Computed values

Ca2(PO4)I (#14); r²SCAN; E_f: -2.9 eV/atom
Zn3BeTe4 (I-42m); HSE; E_f: -0.6 eV/atom
CaHf2Pd2 (I4/mmm); r²SCAN; E_f: -0.6 eV/atom
ScAlCO (#166); r²SCAN; E_f: -1.9 eV/atom
Li8HgCd3Cl16 (#47); r²SCAN+rVV10; E_f: -1.7 eV/atom
YInSe2 (#194); r²SCAN; E_f: -1.5 eV/atom
SmCo2Ge2 (#139); r²SCAN; E_f: -0.6 eV/atom
Be3Te2Cl2 (#122); r²SCAN+rVV10; E_f: -0.9 eV/atom